Q: What does r2SCAN+rVV10 give for a freestanding (001)-oriented HfO$_{2}$ thin film 6 cation layers thick, cut from the ferroelectric orthorhombic Pca2_1 phase (ε$_{biaxial}$ = -3%, bare slab, polar axis ∥ [001], +/− faces defined by as-cut P) (remark: not checked against measurements; the film left that phase as it relaxed, and what it became depends on the search)?
A: The excess stress per face along the cell's 4.86 Å edge (positive if tensile) is 2.90 N/m, the excess stress per face perpendicular to the cell's 4.86 Å edge (positive if tensile) is 10.09 N/m and the magnitude of the shear excess stress per face along the cell's 4.86 Å edge is 5.46 N/m.